Computed values

Within r2SCAN+rVV10, 82ZrO2-18SiO2 glass (mol%) (remark: a learned potential made the glass) is found to have a density of 5.034 g/cm³, a Young's modulus of 138 GPa, a mean coordination of the cations of 6.16, a mean bond length of 2.080 Å and a formation energy of -3.53 eV/atom.
43.9In2O3-41.7ZnO-14.4SnO2 glass (mol%) was studied in r2SCAN+rVV10 (remark: a learned potential made the glass), where its density equals 6.563 g/cm³, its Young's modulus equals 108 GPa, its mean coordination of the cations equals 5.29, its mean bond length equals 2.114 Å and its formation energy equals -1.72 eV/atom.
non-crystalline Fe69Si20B11 was studied in r²SCAN (remark: a learned potential made the glass), where its density equals 6.763 g/cm³, its mean coordination equals 12.1, its mean bond length equals 2.500 Å and its formation energy equals -0.0568 eV/atom.
amorphous Ge68Zn32 oxide was studied in r2SCAN+rVV10 (remark: a learned potential made the glass), where its density equals 4.532 g/cm³, its Young's modulus equals 66.5 GPa, its mean coordination of the cations equals 4.29, its mean bond length equals 1.846 Å and its formation energy equals -1.69 eV/atom.
63.9In2O3-36.1SiO2 glass (mol%) was studied in r2SCAN+rVV10 (remark: a learned potential made the glass), where its density equals 5.962 g/cm³, its Young's modulus equals 94.3 GPa, its mean coordination of the cations equals 5.27, its mean bond length equals 2.069 Å and its formation energy equals -2.07 eV/atom.
Within r2SCAN+rVV10, Hf0.42Si0.3Al0.28O1.495N0.243 glass (remark: a learned potential made the glass) is found to have a density of 5.867 g/cm³, a Young's modulus of 138 GPa, a mean coordination of the cations of 5.09, a mean bond length of 1.934 Å and a formation energy of -3.03 eV/atom.
44.6La2O3-33.9Al2O3-21.4SiO2 glass (mol%) was studied in a learned potential, where its density equals 4.760 g/cm³, its number density equals 67.93 atoms/nm³ and its mean coordination of the cations equals 5.574.
Within r2SCAN+rVV10, 65.9HfO2-17.6Ta2O5-16.5SiO2 glass (mol%) (remark: a learned potential made the glass) is found to have a density of 7.855 g/cm³, a Young's modulus of 117 GPa, a mean coordination of the cations of 5.87, a mean bond length of 2.022 Å and a formation energy of -3.38 eV/atom.
Within r²SCAN, non-crystalline Fe71B22C7 (remark: a learned potential made the glass) is found to have a density of 7.165 g/cm³, a mean coordination of 11.7, a mean bond length of 2.415 Å and a formation energy of 0.0698 eV/atom.
Within r2SCAN+rVV10, amorphous Ge45Se55 (remark: a learned potential made the glass) is found to have a density of 4.620 g/cm³, a Young's modulus of 24.7 GPa, a mean coordination of 2.89, a mean bond length of 2.466 Å and a formation energy of -0.150 eV/atom.
Within r2SCAN+rVV10, amorphous Hf59Zr29Ta7Si5 oxide (remark: a learned potential made the glass) is found to have a density of 7.886 g/cm³, a Young's modulus of 137 GPa, a mean coordination of the cations of 6.28, a mean bond length of 2.087 Å and a formation energy of -3.61 eV/atom.
Within r2SCAN+rVV10, 50SiO2-22B2O3-28ZrO2 glass (mol%) (remark: a learned potential made the glass) is found to have a density of 2.870 g/cm³, a Young's modulus of 61.3 GPa, a mean coordination of the cations of 4.04, a mean bond length of 1.695 Å and a formation energy of -2.96 eV/atom.